Calculated properties

At the DFT-PBEsol level, a SrTiO₃-based perovskite alloy with 1 Ba on the Sr sublattice and 1 Hf on the Ti sublattice per 8 formula units (one quasi-random cell, stress-free, space group R3, pseudocubic axes a ≤ b ≤ c, single domain at 0 K and fixed strain) (remark: the same calculation in r2SCAN+rVV10 missed its lab check; seems to include a switch that may be irreversible; the cell is polar, so this may be a frozen ferroelectric's response; omits the quantum motion that keeps real SrTiO3 non-polar) shows a relative permittivity εr in the c direction from the D–E chord between ±1 MV/cm of 236, an induced dipole moment per unit volume at 1 MV/cm along +c or −c, whichever is dielectrically stiffer of 5.95 μC/cm2, a stored energy per unit volume at 1 MV/cm applied along c in the stiffer sense of 2.74 J/cm³, a ΔPc at 1 MV/cm (E ∥ c, softer sense) of 35.67 μC/cm2 and a capacitive energy density at a c-axis field of 1 MV/cm (dielectrically softer polarity) of 8.60 J/cm³.

At the DFT-PBEsol level, perovskite BaZrO3 with 1 Ge for Zr in 8 formula units (stress-free, space group C2/m, pseudocubic axes a ≤ b ≤ c, single domain at 0 K and fixed strain) (remark: not checked against measurements; its symmetry isn't settled) shows a relative permittivity εr in the c direction from the D–E chord between ±1 MV/cm of 54.8, an induced polarization along c at 1 MV/cm of 4.76 μC/cm2 and a dielectric energy density at an applied field of 1 MV/cm in the c direction of 2.36 J/cm³.

According to DFT-PBEsol, perovskite CaTiO3 with 2 Nd for Ca and 2 Al for Ti in 8 formula units (one quasi-random cell, stress-free, space group Pm, pseudocubic axes a ≤ b ≤ c, single domain at 0 K and fixed strain) (remark: the same calculation in r2SCAN+rVV10 missed its lab check; the perovskite cell's tilts and polarity may come from its cation order; the cell is polar, so this may be a frozen ferroelectric's response; r2SCAN+rVV10 overestimates undoped CaTiO3's permittivity) has an a-axis large-signal dielectric constant κ for a ±1 MV/cm field swing of 110, a P_ind along a at 1 MV/cm of 9.62 μC/cm2 and an a-axis stored energy density U at 1 MV/cm of 3.62 J/cm³.

At the DFT-PBEsol level, a (001) MgO/ZnO superlattice in the rock-salt structure (1 and 1 cation planes in turn, stress-free, space group P4/mmm, pseudocubic axes a ≤ b, single domain at 0 K and fixed strain) (remark: not checked against measurements; r2SCAN+rVV10 misses the rise in permittivity seen in real (Be,Mg)O films) shows a dielectric constant perpendicular to the layers from a finite difference between ±1 MV/cm of 15.9, a dielectric polarisation induced along the layer normal by a 1 MV cm⁻¹ field of 1.32 μC/cm2 and a stored energy density at an out-of-plane field of 1 MV/cm of 0.66 J/cm³.

According to DFT-PBEsol, a SrZrO₃-based perovskite alloy with 1 Sc on the Zr sublattice and 1 F on the O sublattice per 8 formula units (lowest arrangement found, stress-free, space group P1, pseudocubic axes a ≤ b ≤ c, single domain at 0 K and fixed strain) (remark: not checked against measurements; the cell is polar, so this may be a frozen ferroelectric's response) has a b-axis relative permittivity between −1 and +1 MV/cm of 35.6, a b-axis induced polarization at E = 1 MV/cm (stiffer bias polarity) of 3.05 μC/cm2, an ESD at 1 MV/cm along b (stiffer bias polarity) of 1.52 J/cm³, a field-induced polarization at 1 MV/cm along b in the softer sense of 3.08 μC/cm2 and a stored energy density at 1 MV/cm along the b axis for the softer field polarity of 1.54 J/cm³.

At the DFT (LDA) level, a (100) superlattice of anatase TiO2 and SnO2 (2 and 1 cation planes in turn, stress-free, space group Imma, the ideal anatase cell's axes, single domain at 0 K and fixed strain) (remark: the same calculation in r2SCAN+rVV10 missed its lab check) shows a dielectric constant perpendicular to the layers from a finite difference between ±1 MV/cm of 33.6, a dielectric polarisation induced along the layer normal by a 1 MV cm⁻¹ field of 2.89 μC/cm2 and a stored energy density at an out-of-plane field of 1 MV/cm of 1.44 J/cm³.

According to DFT-PBEsol, SrTiO₃ perovskite (2 Er_Ti + 1 O vacancy per 8 f.u.) (lowest arrangement found, stress-free, space group P1, pseudocubic axes a ≤ b ≤ c, single domain at 0 K and fixed strain) (remark: the same calculation in r2SCAN+rVV10 missed its lab check; the cell is polar, so this may be a frozen ferroelectric's response; omits the quantum motion that keeps real SrTiO3 non-polar) has an a-axis large-signal dielectric constant κ for a ±1 MV/cm field swing of 39.2, a polarization change ΔP along a under 1 MV/cm applied in the dielectrically stiffer sense of 3.02 μC/cm2, an energy storage density at 1 MV/cm along the a axis, in the stiffer sense of 1.48 J/cm³, a polarization change ΔP along a under 1 MV/cm applied in the dielectrically softer sense of 3.75 μC/cm2 and a stored energy density at 1 MV/cm along a (softer field polarity) of 1.97 J/cm³.

According to r2SCAN+rVV10 with PBEsol's Born charges and ε∞, a BaTiO₃-based perovskite alloy with 1 Bi on the Ba sublattice and 1 Sc on the Ti sublattice per 8 formula units (one quasi-random cell, stress-free, space group R3m, pseudocubic axes a ≤ b ≤ c, single domain at 0 K and fixed strain) (remark: this method missed its lab check; the cell is polar, so this may be a frozen ferroelectric's response) has a relative permittivity εr in the c direction from the D–E chord between ±1 MV/cm of 42.9, an induced dipole moment per unit volume at 1 MV/cm along +c or −c, whichever is dielectrically stiffer of 3.46 μC/cm2, a stored energy per unit volume at 1 MV/cm applied along c in the stiffer sense of 1.71 J/cm³, a ΔPc at 1 MV/cm (E ∥ c, softer sense) of 3.96 μC/cm2 and a capacitive energy density at a c-axis field of 1 MV/cm (dielectrically softer polarity) of 2.04 J/cm³.

At the DFT-PBEsol level, perovskite-type PbSnO₃ (stress-free, space group R3c, pseudocubic axes a ≤ b ≤ c, single domain at 0 K and fixed strain) (remark: not checked against measurements; the cell is polar, so this may be a frozen ferroelectric's response) shows a b-axis relative permittivity between −1 and +1 MV/cm of 52.3, a b-axis induced polarization at E = 1 MV/cm (stiffer bias polarity) of 4.10 μC/cm2, an ESD at 1 MV/cm along b (stiffer bias polarity) of 1.99 J/cm³, a field-induced polarization at 1 MV/cm along b in the softer sense of 4.98 μC/cm2 and a stored energy density at 1 MV/cm along the b axis for the softer field polarity of 2.58 J/cm³.

According to r2SCAN+rVV10 with PBEsol's Born charges and ε∞, BaZrO₃ perovskite (2 Al_Zr + 1 O vacancy per 8 f.u.) (lowest arrangement found, stress-free, space group Amm2, pseudocubic axes a ≤ b ≤ c, single domain at 0 K and fixed strain) (remark: not checked against measurements; its symmetry isn't settled) has a relative permittivity εr in the c direction from the D–E chord between ±1 MV/cm of 43.5, an induced polarization along c at 1 MV/cm of 3.76 μC/cm2 and a dielectric energy density at an applied field of 1 MV/cm in the c direction of 1.88 J/cm³.

According to DFT (LDA), Ruddlesden-Popper Sr4Ti3O10 with 1 Ca for Sr in 2 formula units (stress-free, space group P1, the ideal Ruddlesden-Popper cell's axes a ≤ b, single domain at 0 K and fixed strain) (remark: the same calculation in r2SCAN+rVV10 missed its lab check; the cell is polar, so this may be a frozen ferroelectric's response) has an a-axis large-signal dielectric constant κ for a ±1 MV/cm field swing of 127, a polarization change ΔP along a under 1 MV/cm applied in the dielectrically stiffer sense of 10.55 μC/cm2, an energy storage density at 1 MV/cm along the a axis, in the stiffer sense of 4.59 J/cm³, a polarization change ΔP along a under 1 MV/cm applied in the dielectrically softer sense of 11.74 μC/cm2 and a stored energy density at 1 MV/cm along a (softer field polarity) of 5.25 J/cm³.

At the DFT (LDA) level, a BaTiO₃-based perovskite alloy with 2 Sr on the Ba sublattice and 2 Hf on the Ti sublattice per 8 formula units (one quasi-random cell, stress-free, space group Cm, pseudocubic axes a ≤ b ≤ c, single domain at 0 K and fixed strain) (remark: the same calculation in r2SCAN+rVV10 missed its lab check; seems to include a switch that may be irreversible; the cell is polar, so this may be a frozen ferroelectric's response) shows a b-axis relative permittivity between −1 and +1 MV/cm of 172, a b-axis induced polarization at E = 1 MV/cm (stiffer bias polarity) of 5.25 μC/cm2, an ESD at 1 MV/cm along b (stiffer bias polarity) of 2.47 J/cm³, a field-induced polarization at 1 MV/cm along b in the softer sense of 24.95 μC/cm2 and a stored energy density at 1 MV/cm along the b axis for the softer field polarity of 5.73 J/cm³.

According to DFT-PBEsol, MgO:Be (rock salt, 8 Be_Mg in 16 f.u.) (lowest arrangement found, stress-free, space group I41/a, pseudocubic axes a ≤ b ≤ c, single domain at 0 K and fixed strain) (remark: not checked against measurements; the rock-salt cell is probably only metastable; the rock-salt cell is far from its ideal form; r2SCAN+rVV10 misses the rise in permittivity seen in real (Be,Mg)O films) has a relative permittivity εr in the c direction from the D–E chord between ±1 MV/cm of 8.83, an induced polarization along c at 1 MV/cm of 0.69 μC/cm2 and a dielectric energy density at an applied field of 1 MV/cm in the c direction of 0.35 J/cm³.

At the DFT-PBEsol level, rutile TiO₂ with 4 Ti replaced by V, plus 1 Ti vacancy, per 12 formula units (lowest arrangement found, stress-free, space group P1, the ideal rutile cell's axes a ≤ b, single domain at 0 K and fixed strain) (remark: the same calculation in r2SCAN+rVV10 missed its lab check; the cell is polar, so this may be a frozen ferroelectric's response; undoped rutile TiO2 comes out much too soft) shows a relative permittivity εr in the c direction from the D–E chord between ±1 MV/cm of 141, an induced dipole moment per unit volume at 1 MV/cm along +c or −c, whichever is dielectrically stiffer of 11.69 μC/cm2, a stored energy per unit volume at 1 MV/cm applied along c in the stiffer sense of 5.78 J/cm³, a ΔPc at 1 MV/cm (E ∥ c, softer sense) of 13.14 μC/cm2 and a capacitive energy density at a c-axis field of 1 MV/cm (dielectrically softer polarity) of 6.66 J/cm³.

According to DFT (LDA), a (111) superlattice of perovskite SrZrO3 and BaZrO3 (1 and 1 cation planes in turn, stress-free, space group Pmn21, pseudocubic axes a ≤ b ≤ c, single domain at 0 K and fixed strain) (remark: not checked against measurements; the cell is polar, so this may be a frozen ferroelectric's response) has a dielectric constant perpendicular to the layers from a finite difference between ±1 MV/cm of 39.6, a dielectric polarisation induced along the layer normal by a 1 MV cm⁻¹ field of 3.42 μC/cm2 and a stored energy density at an out-of-plane field of 1 MV/cm of 1.71 J/cm³.

At the r2SCAN+rVV10 with PBEsol's Born charges and ε∞ level, a perovskite-type BaTiO₃/BaZrO₃ superlattice with (110) interfaces (1 and 1 cation planes in turn, stress-free, space group P4mm, pseudocubic axes a ≤ b, single domain at 0 K and fixed strain) (remark: this method missed its lab check; the cell is polar, so this may be a frozen ferroelectric's response) shows a dielectric constant perpendicular to the layers from a finite difference between ±1 MV/cm of 60.0, a dielectric polarisation induced along the layer normal by a 1 MV cm⁻¹ field of 5.22 μC/cm2 and a stored energy density at an out-of-plane field of 1 MV/cm of 2.60 J/cm³.

According to r2SCAN+rVV10 with PBEsol's Born charges and ε∞, perovskite-type CaTiO₃ co-doped on the Ca sublattice with 1 Bi and 1 Na per 8 formula units (lowest arrangement found, stress-free, space group Pm, pseudocubic axes a ≤ b ≤ c, single domain at 0 K and fixed strain) (remark: this method missed its lab check; the perovskite cell's tilts and polarity may come from its cation order; the cell is polar, so this may be a frozen ferroelectric's response; r2SCAN+rVV10 overestimates undoped CaTiO3's permittivity) has an a-axis large-signal dielectric constant κ for a ±1 MV/cm field swing of 192, a P_ind along a at 1 MV/cm of 16.89 μC/cm2 and an a-axis stored energy density U at 1 MV/cm of 6.73 J/cm³.

At the DFT (LDA) level, boron- and fluorine-doped TiO₂ anatase (1 B in place of titanium and 1 F in place of oxygen in 16 formula units) (lowest arrangement found, stress-free, space group P1, the ideal anatase cell's axes a ≤ b, single domain at 0 K and fixed strain) (remark: the same calculation in r2SCAN+rVV10 missed its lab check; the cell is polar, so this may be a frozen ferroelectric's response) shows an a-axis large-signal dielectric constant κ for a ±1 MV/cm field swing of 48.4, a polarization change ΔP along a under 1 MV/cm applied in the dielectrically stiffer sense of 4.17 μC/cm2, an energy storage density at 1 MV/cm along the a axis, in the stiffer sense of 2.07 J/cm³, a polarization change ΔP along a under 1 MV/cm applied in the dielectrically softer sense of 4.24 μC/cm2 and a stored energy density at 1 MV/cm along a (softer field polarity) of 2.12 J/cm³.

According to DFT-PBEsol, a BaTiO₃-based perovskite alloy with 1 Ta on the Ti sublattice and 1 N on the O sublattice per 8 formula units (lowest arrangement found, stress-free, space group Cm, pseudocubic axes a ≤ b ≤ c, single domain at 0 K and fixed strain) (remark: the same calculation in r2SCAN+rVV10 missed its lab check; seems to include a switch that may be irreversible; the cell is polar, so this may be a frozen ferroelectric's response) has a b-axis relative permittivity between −1 and +1 MV/cm of 242, a b-axis induced polarization at E = 1 MV/cm (stiffer bias polarity) of 4.62 μC/cm2, an ESD at 1 MV/cm along b (stiffer bias polarity) of 2.19 J/cm³, a field-induced polarization at 1 MV/cm along b in the softer sense of 38.11 μC/cm2 and a stored energy density at 1 MV/cm along the b axis for the softer field polarity of 4.34 J/cm³.

At the DFT (LDA) level, a (111) SrO/BaO superlattice in the rock-salt structure (2 and 2 cation planes in turn, stress-free, space group R-3m, pseudocubic axes a ≤ b ≤ c, single domain at 0 K and fixed strain) (remark: not checked against measurements) shows a dielectric constant perpendicular to the layers from a finite difference between ±1 MV/cm of 33.1, a dielectric polarisation induced along the layer normal by a 1 MV cm⁻¹ field of 2.84 μC/cm2 and a stored energy density at an out-of-plane field of 1 MV/cm of 1.41 J/cm³.

At the r2SCAN+rVV10 with PBEsol's Born charges and ε∞ level, perovskite BaTiO3 with 2 K for Ba and 2 Nb for Ti in 8 formula units (one quasi-random cell, stress-free, space group Cm, pseudocubic axes a ≤ b ≤ c, single domain at 0 K and fixed strain) (remark: this method missed its lab check; the cell is polar, so this may be a frozen ferroelectric's response) shows a b-axis relative permittivity between −1 and +1 MV/cm of 106, a b-axis induced polarization at E = 1 MV/cm (stiffer bias polarity) of 8.97 μC/cm2, an ESD at 1 MV/cm along b (stiffer bias polarity) of 3.80 J/cm³, a field-induced polarization at 1 MV/cm along b in the softer sense of 9.64 μC/cm2 and a stored energy density at 1 MV/cm along the b axis for the softer field polarity of 4.46 J/cm³.

According to r2SCAN+rVV10 with PBEsol's Born charges and ε∞, a (001) superlattice of perovskite SrTiO3 and SrZrO3 (3 and 1 cation planes in turn, stress-free, space group Pc, pseudocubic axes a ≤ b, single domain at 0 K and fixed strain) (remark: this method missed its lab check; the cell is polar, so this may be a frozen ferroelectric's response; its symmetry isn't settled; omits the quantum motion that keeps real SrTiO3 non-polar) has a dielectric constant perpendicular to the layers from a finite difference between ±1 MV/cm of 86.2, a field-induced polarisation at E = 1 MV/cm out of plane, stiffer polarity of 7.50 μC/cm2, an energy density stored under 1 MV/cm along the superlattice normal, stiffer sense of 3.66 J/cm³, an induced P at 1 MV/cm across the layers, softer sense of 7.59 μC/cm2 and a stored electrical energy per unit volume at 1 MV/cm normal to the layers, in the softer sense of 3.76 J/cm³.